{"formula": "Mn solute at the Σ7(21-30)[0001] STGB in hcp Ru", "case": "substituted for Ru where the boundary is most open, one solute atom per 0.61 nm² of grain boundary", "xc": "r²SCAN", "remark": "this method missed its lab check", "segregation energy relative to a substitutional site in bulk Ru (negative = favorable segregation) [eV]": -0.72}